According to r2SCAN meta-GGA, LaCo2B2C (space group I4/mmm) has a largest atomic moment of 1.21 μB, a magnetisation of 0.00 T, a size of the spin polarisation at Fermi level of 0.0 % and a lead of parallel spins over the best other order of -43 meV per magnetic atom.

According to r2SCAN meta-GGA, PaIr2B2C (space group I4/mmm) has a largest atomic moment of 0.49 μB, a magnetisation of 0.10 T, a size of the spin polarisation at Fermi level of 50 % and a lead of parallel spins over the best other order of 18 meV per magnetic atom.

According to r2SCAN+rVV10, SrN2 (space group I4/mmm) has a largest atomic moment of 0.26 μB, a magnetisation of 0.00 T, a size of the spin polarisation at Fermi level of 0.0 % and a lead of parallel spins over the best other order of -60 meV per magnetic atom.

According to r2SCAN meta-GGA, PaAl4 (space group Cmmm) (remark: the magnetic order is undecided) has a largest atomic moment of 0.38 μB, a magnetisation of 0.00 T, a size of the spin polarisation at Fermi level of 0.0 % and a lead of parallel spins over the best other order of -0.4 meV per magnetic atom.

At the r2SCAN+rVV10 level, TiTaSe4 (space group Cm) (remark: the magnetic order is undecided) shows a largest atomic moment of 0.33 μB, a magnetisation of 0.09 T, a size of the spin polarisation at Fermi level of 93 % and a lead of parallel spins over the best other order of 0.0 meV per magnetic atom.

At the r2SCAN meta-GGA level, Sc4Pd3 (space group I4/mmm) shows a largest atomic moment of 0.35 μB, a magnetisation of 0.00 T, a size of the spin polarisation at Fermi level of 0.0 % and a lead of parallel spins over the best other order of -10 meV per magnetic atom.

At the r2SCAN+rVV10 level, GdSbO2Br2 (space group P4mm) shows a largest atomic moment of 6.86 μB, a magnetisation of 0.00 T and a lead of parallel spins over the best other order of -2 meV per magnetic atom.

According to r2SCAN meta-GGA, LaMgSi (space group P4/nmm) has a largest atomic moment of 0.29 μB, a magnetisation of 0.13 T, a size of the spin polarisation at Fermi level of 2 % and a lead of parallel spins over the best other order of 17.7 meV per magnetic atom.

According to r2SCAN meta-GGA, Ba2GdNbO6 (space group I4/m) (remark: the magnetic order is undecided) has a largest atomic moment of 6.84 μB, a magnetisation of 0.53 T and a lead of parallel spins over the best other order of 0.0 meV per magnetic atom.

At the r2SCAN meta-GGA level, EuSi2S2 (space group P-3m1) shows a largest atomic moment of 6.74 μB, a magnetisation of 0.68 T, a size of the spin polarisation at Fermi level of 77 % and a lead of parallel spins over the best other order of 4.2 meV per magnetic atom.

As measured, VCoSb (F-43m) has a saturation moment per atom of 0.06 μB (C1_b half-Heusler). At the r2SCAN meta-GGA level, half-Heusler VCoSb shows a largest atomic moment of 1.56 μB, a magnetisation of 0.24 T and a size of the spin polarisation at Fermi level of 100 %.

At the r2SCAN meta-GGA level, Ti2TcCo (space group Fm-3m) shows a largest atomic moment of 1.00 μB, a magnetisation of 0.00 T, a size of the spin polarisation at Fermi level of 0.0 % and a lead of parallel spins over the best other order of -27 meV per magnetic atom.

Experiment gives MnAl (phase not stated) a saturation magnetisation of 0.73 T. Experiment gives MnAl (τ, P4/mmm) an ordered moment of 1.94 μB (for Mn). At the r2SCAN meta-GGA level, τ-MnAl shows a largest atomic moment of 3.16 μB, a magnetisation of 0.00 T, a size of the spin polarisation at Fermi level of 0.0 % and a lead of parallel spins over the best other order of -48 meV per magnetic atom.

According to r2SCAN+rVV10, LaZrSb (space group I4/mmm) has a largest atomic moment of 0.21 μB, a magnetisation of 0.00 T, a size of the spin polarisation at Fermi level of 0.0 % and a lead of parallel spins over the best other order of -5 meV per magnetic atom.

According to r2SCAN meta-GGA, Eu2SeF2 (space group I4/mmm) (remark: the magnetic order is undecided) has a largest atomic moment of 6.74 μB, a magnetisation of 1.63 T and a lead of parallel spins over the best other order of 0.0 meV per magnetic atom.

At the r2SCAN meta-GGA level, Ba2NiSi (space group Cmcm) shows a largest atomic moment of 0.24 μB, a magnetisation of 0.00 T, a size of the spin polarisation at Fermi level of 0.0 % and a lead of parallel spins over the best other order of -1 meV per magnetic atom.

At the DFT (PBEsol) level, PuPd2 (space group I4/mmm) shows a largest atomic moment of 4.65 μB, a magnetisation of 0.00 T, a size of the spin polarisation at Fermi level of 0.0 % and a lead of parallel spins over the best other order of -15 meV per magnetic atom.

At the r2SCAN meta-GGA level, YFe2B2 (space group I4/mmm) (remark: the magnetic order is undecided) shows a largest atomic moment of 1.71 μB, a magnetisation of 0.58 T, a size of the spin polarisation at Fermi level of 4 % and a lead of parallel spins over the best other order of 0.0 meV per magnetic atom.

At the r2SCAN meta-GGA level, Ni4Sb (space group C2/c) (remark: the magnetic order is undecided) shows a largest atomic moment of 0.38 μB, a magnetisation of 0.00 T, a size of the spin polarisation at Fermi level of 0.0 % and a lead of parallel spins over the best other order of -1.5 meV per magnetic atom.

In experiments on CrCl2 (Pnnm), the ordered moment is 3.68 μB (for Cr, 4.2 K). At the r2SCAN+rVV10 level, CrCl2 (space group P2_1/c) shows a largest atomic moment of 3.41 μB, a magnetisation of 0.00 T and a lead of parallel spins over the best other order of -8 meV per magnetic atom.

According to r2SCAN meta-GGA, GdCuO2 (space group R-3m) has a largest atomic moment of 6.86 μB, a magnetisation of 0.00 T and a lead of parallel spins over the best other order of -4 meV per magnetic atom.

According to r2SCAN meta-GGA, CuTiN2 (space group P6_3/mmc) has a largest atomic moment of 0.29 μB, a magnetisation of 0.22 T, a size of the spin polarisation at Fermi level of 83 % and a lead of parallel spins over the best other order of 30 meV per magnetic atom.

According to r2SCAN meta-GGA, tau-Ni21Sn2B6 has a largest atomic moment of 0.64 μB, a magnetisation of 0.06 T, a size of the spin polarisation at Fermi level of 15 % and a lead of parallel spins over the best other order of 27 meV per magnetic atom.

At the r2SCAN meta-GGA level, Gd2Ru5B4 (space group Fmmm) shows a largest atomic moment of 7.10 μB, a magnetisation of 1.03 T, a size of the spin polarisation at Fermi level of 2 % and a lead of parallel spins over the best other order of 5 meV per magnetic atom.